Within transition-state theory on r²SCAN+rVV10 (no better than guessing on published processes), the initial uptake of tetrakis(tert-butoxo)hafnium after the inhibitor butanal (100 Pa; a full layer wherever it stays) on bare W(110) versus amorphous HfO2 with 6.7 OH per nm² (precursor at 10 Pa) (remark: this method missed its lab check on sticking probabilities; first steps on ideal surfaces, not a film's selectivity; one patch of a glass that a learned potential made; this approach missed its lab check on selectivity; uptake on HfO2 is rough; uptake on W(110) may be too high) is found to have a decadic logarithm of the uptake rate ratio r(W(110))/r(HfO2) at 150 °C of -30.3, a decadic logarithm of the uptake rate ratio r(W(110))/r(HfO2) at 250 °C of -26.7 and a decadic logarithm of the uptake rate ratio r(W(110))/r(HfO2) at 350 °C of -24.1.